Q: What does r²SCAN-D4/SMD//B3LYP-D4 with no outer waters give for the reduction half-reaction [VOF2(H2O)3]⁺ + H⁺ + e⁻ ⇌ [VF2(OH)(H2O)3]⁺ in aqueous solution (remark: the same calculation in ωB97M-V/SMD missed its lab check; the method's mean absolute error on like measurements is 0.26 V)?
A: The E° vs SHE is 0.54 V.

Q: What does PBE0-D3(BJ)/SMD//B3LYP-D4 with 12 explicit outer waters give for the aqueous half-reaction [SnF2(H2O)4]²⁺ + 2 e⁻ ⇌ [SnF2(H2O)] + 3 H2O (remark: the method's mean absolute error on like measurements is 0.19 V)?
A: The E° vs SHE is 0.27 V.

Task: estimate the ωB97M-V/SMD//B3LYP-D4 with no outer waters and a literature proton hydration energy result for the aqueous half-reaction [Fe(CN)5(H2O)]²⁻ + e⁻ ⇌ [Fe(CN)5(H2O)]³⁻ (ligand, in any protonation state: cyanide) (remark: this method missed its lab check; the method's mean absolute error on like measurements is 0.49 V; a species may have a lower form).
Answer: E° vs SHE 0.18 V

Q: What does PBE0-D3(BJ)/SMD//B3LYP-D4 with no outer waters give for the aqueous half-reaction [RuO2F2(H2O)] + H2O + 2 H⁺ + 2 e⁻ ⇌ [RuF2(OH)2(H2O)2] (remark: the same calculation in ωB97M-V/SMD missed its lab check; the method's mean absolute error on like measurements is 0.38 V)?
A: The E° vs SHE is 1.28 V.

Q: What does LC-ωPBE-D3(BJ)/SMD//B3LYP-D4 with no outer waters and a literature proton hydration energy give for the aqueous half-reaction [VOF3(H2O)2] + e⁻ ⇌ [VOF3(H2O)]⁻ + H2O (remark: the same calculation in ωB97M-V/SMD missed its lab check; the method's mean absolute error on like measurements is 0.44 V)?
A: The E° vs SHE is 1.15 V.

Task: estimate the PBE0-D3(BJ)/SMD//B3LYP-D4 with 12 explicit outer waters result for the aqueous half-reaction [MoO2Cl(OH)(H2O)2] + e⁻ ⇌ [MoOCl(OH)3(H2O)]⁻ (remark: the method's mean absolute error on like measurements is 0.19 V).
Answer: E° vs SHE 0.01 V

Q: What does r²SCAN-D4/SMD//B3LYP-D4 with no outer waters and a literature proton hydration energy give for the aqueous half-reaction [MoOF5]⁻ + e⁻ ⇌ [MoOF5]²⁻ (remark: the same calculation in ωB97M-V/SMD missed its lab check; the method's mean absolute error on like measurements is 0.26 V)?
A: The E° vs SHE is 0.10 V.

Task: estimate the r²SCAN-D4/SMD//B3LYP-D4 with no outer waters result for the aqueous half-reaction [MoO2Cl(OH)2]²⁻ + H2O + H⁺ + e⁻ ⇌ [MoCl(OH)5]²⁻ (remark: the same calculation in ωB97M-V/SMD missed its lab check; the method's mean absolute error on like measurements is 0.26 V).
Answer: E° vs SHE -0.60 V

Task: estimate the ωB97M-V/C-PCM//B3LYP-D4 with no outer waters and a literature proton hydration energy result for the 2-electron reduction of [Sn(OH)3(H2O)3]⁺ to [Sn(OH)3]⁻ and 3 H2O in aqueous solution (remark: the same calculation in ωB97M-V/SMD missed its lab check).
Answer: E° vs SHE 0.17 V

Q: What does ωB97M-V/C-PCM//B3LYP-D4 with no outer waters and a literature proton hydration energy give for the aqueous half-reaction [Mn(OH)3(H2O)3] + e⁻ ⇌ [Mn(OH)3(H2O)]⁻ + 2 H2O (remark: the same calculation in ωB97M-V/SMD missed its lab check)?
A: The E° vs SHE is -0.12 V.

Task: estimate the ωB97M-V/SMD//B3LYP-D4 with 12 explicit outer waters result for the aqueous half-reaction [MoOF3(OH)(H2O)] + e⁻ ⇌ [MoOF3(OH)(H2O)]⁻ (remark: the method's mean absolute error on like measurements is 0.19 V; a species often fell apart among outer waters).
Answer: E° vs SHE 0.88 V

Task: estimate the PBE0-D3(BJ)/SMD//B3LYP-D4 with 12 explicit outer waters result for the aqueous half-reaction [RuO3(OH)(H2O)] + e⁻ ⇌ [RuO3(OH)(H2O)]⁻ (remark: the method's mean absolute error on like measurements is 0.19 V; spin-contaminated).
Answer: E° vs SHE 1.50 V

Task: estimate the ωB97M-V/SMD//B3LYP-D4 with no outer waters and a literature proton hydration energy result for the aqueous half-reaction [Fe(C2H9N2)(OH)(H2O)4]³⁺ + e⁻ ⇌ [Fe(C2H8N2)(H2O)4]²⁺ + H2O (ligand, in any protonation state: ethylenediamine) (remark: this method missed its lab check; the method's mean absolute error on like measurements is 0.49 V).
Answer: E° vs SHE 1.45 V

Q: What does DLPNO-CCSD(T)/CBS//B3LYP-D4 plus ωB97M-V/SMD solvation with no outer waters give for the aqueous half-reaction [Sn(C6H4O2)(OH)2(H2O)2] + 2 H⁺ + 2 e⁻ ⇌ [Sn(C6H4O2)(H2O)2] + 2 H2O (ligand, in any protonation state: catecholate) (remark: the same calculation in ωB97M-V/SMD missed its lab check; the method's mean absolute error on like measurements is 0.29 V)?
A: The E° vs SHE is 0.28 V.

Task: estimate the ωB97M-V/SMD//B3LYP-D4 with no outer waters and a literature proton hydration energy result for the aqueous half-reaction [RuF(H2O)5]²⁺ + e⁻ ⇌ [RuF(H2O)5]⁺ (remark: this method missed its lab check; the method's mean absolute error on like measurements is 0.49 V).
Answer: E° vs SHE 0.51 V

Task: estimate the ωB97M-V/SMD//B3LYP-D4 with 12 explicit outer waters result for the aqueous half-reaction [VOF3(OH)(H2O)]⁻ + H⁺ + e⁻ ⇌ [VOF3(H2O)]⁻ + H2O (remark: the method's mean absolute error on like measurements is 0.19 V).
Answer: E° vs SHE 1.36 V

Q: What does ωB97M-V/C-PCM//B3LYP-D4 with no outer waters and a literature proton hydration energy give for the aqueous half-reaction [MoO(OH)2(H2O)3]⁺ + e⁻ ⇌ [Mo(OH)4(H2O)2] (remark: the same calculation in ωB97M-V/SMD missed its lab check)?
A: The E° vs SHE is -0.05 V.

Task: estimate the ωB97M-V/SMD//B3LYP-D4 with no outer waters and a literature proton hydration energy result for the aqueous half-reaction [Cr(OH)2(H2O)4]⁺ + e⁻ ⇌ [Cr(OH)2(H2O)3] + H2O (remark: this method missed its lab check; the method's mean absolute error on like measurements is 0.49 V).
Answer: E° vs SHE -0.66 V

Task: estimate the r²SCAN-D4/SMD//B3LYP-D4 with 12 explicit outer waters result for the aqueous half-reaction [VO2(H2O)4]⁺ + e⁻ ⇌ [VO(OH)2(H2O)2] + H2O (remark: the method's mean absolute error on like measurements is 0.30 V).
Answer: E° vs SHE 0.28 V

Q: What does ωB97M-V/SMD//B3LYP-D4 with 12 explicit outer waters plus a DLPNO-CCSD(T) correction found without them give for the aqueous half-reaction [AsO(OH)3] + 2 H⁺ + 2 e⁻ ⇌ [As(OH)3] + H2O (remark: the method's mean absolute error on like measurements is 0.09 V; a structure keeps a stray imaginary mode)?
A: The E° vs SHE is 0.46 V.

Task: estimate the r²SCAN-D4/SMD//B3LYP-D4 with no outer waters and a literature proton hydration energy result for the aqueous half-reaction [Cu(HS)(H2O)4]⁺ + e⁻ ⇌ [Cu(HS)(H2O)] + 3 H2O (ligand, in any protonation state: sulfide) (remark: the same calculation in ωB97M-V/SMD missed its lab check; the method's mean absolute error on like measurements is 0.26 V).
Answer: E° vs SHE 0.46 V

Q: What does PBE0-D3(BJ)/SMD//B3LYP-D4 with no outer waters and a literature proton hydration energy give for the [Ru(C3H2O4)(H2O)4]⁺/⁰ couple in water (ligand, in any protonation state: malonate) (remark: the same calculation in ωB97M-V/SMD missed its lab check; the method's mean absolute error on like measurements is 0.38 V)?
A: The E° vs SHE is 0.09 V.

Task: estimate the ωB97M-V/C-PCM//B3LYP-D4 with no outer waters result for the aqueous half-reaction [SnCl3(OH)3]²⁻ + 2 H⁺ + 2 e⁻ ⇌ [SnCl3(OH)]²⁻ + 2 H2O (remark: the same calculation in ωB97M-V/SMD missed its lab check).
Answer: E° vs SHE 0.31 V

Q: What does PBE0-D3(BJ)/SMD//B3LYP-D4 with no outer waters give for the aqueous half-reaction [Ru(OH)3(H2O)3] + H⁺ + e⁻ ⇌ [Ru(OH)2(H2O)4] (remark: the same calculation in ωB97M-V/SMD missed its lab check; the method's mean absolute error on like measurements is 0.38 V)?
A: The E° vs SHE is -0.49 V.